| formula | space group | case | method | result |
|---|---|---|---|---|
| Zr5NbFe3Zn3 | Cmm2 | - | r2SCAN meta-GGA | formation energy -0.15 eV/atom |
| Cr3Si-type Nb3Rh | - | tungsten dopant on a niobium site, x_W = 4.17% | r2SCAN meta-GGA | density of states within about 0.4 eV of the Fermi level 0.848 states/eV per atom |
| 2H-BaNiO3 | P63/mmc | (11-20) surface, 5.6 Å film | r²SCAN+rVV10 | ionization energy 4.77 eV |
| GaAl2N3 | - | (010) film, about 14 Å thick ({110} on the underlying cubic axes) | vdW-DF3-opt1 | theoretical smallest direct gap 2.422 eV |